{"compound": "Ga2O3 in the amorphous state", "system": "Ga atom (bonded to 6 O; 3.99 Å from the defect) at an O vacancy (charge 0; the missing O was bonded to 3 Ga; nearest metals Ga at 1.2 Å, Ga at 1.9 Å, Ga at 2.5 Å, Ga at 3.3 Å and Ga at 3.4 Å)", "method": "r2SCAN meta-GGA", "remark": "such values missed their lab check; a learned potential made the glass; includes a lasting rearrangement of the glass", "⁷¹Ga quadrupolar coupling constant C_Q [MHz]": -18.5, "η_Q": 0.86}
{"compound": "amorphous phase of In-Ga-Zn-O with 4:2:3 cation stoichiometry", "system": "Ga atom (bonded to 4 O; 3.86 Å from the defect) at an O vacancy (charge +2; the missing O was bonded to 3 In; nearest metals In at 2.3 Å, In at 2.4 Å, In at 2.7 Å, Ga at 3.0 Å and Zn at 3.1 Å)", "method": "LAK on r2SCAN geometries", "remark": "such values missed their lab check; a learned potential made the glass; includes a lasting rearrangement of the glass", "⁷¹Ga quadrupolar coupling constant C_Q [MHz]": 31.7}
{"compound": "low-density a-InGaZnO4 (ρ = 4.75 g/cm³)", "system": "Ga atom (bonded to 4 O; 2.82 Å from the defect) at interstitial H (charge -1; as a hydroxyl; nearest metals Ga at 2.3 Å, Zn at 2.5 Å, Ga at 2.7 Å, Ga at 2.8 Å and Zn at 3.0 Å)", "method": "r2SCAN meta-GGA", "remark": "such values missed their lab check; a learned potential made the glass; it may ionize in a larger cell; metals trap two of the electrons, and in HSE06 such forms are almost never as stable as charge +1; includes a lasting rearrangement of the glass", "⁷¹Ga quadrupolar coupling constant C_Q [MHz]": -12.3, "η_Q": 0.89}
{"compound": "amorphous In-Ga-Zn oxide (In:Ga:Zn = 1:3:2)", "system": "Ga atom (bonded to 5 O at 1.85 to 2.04 Å), defect-free, quenched sample 3", "method": "r2SCAN meta-GGA", "remark": "such values missed their lab check; a learned potential made the glass", "⁷¹Ga quadrupolar coupling constant C_Q [MHz]": -21.6, "η_Q": 0.88}